Formula  Symmetry  Theory  Atomic volume [Å^3/atom]
CHf₂N₃Ti₂  #25  r2SCAN  10.8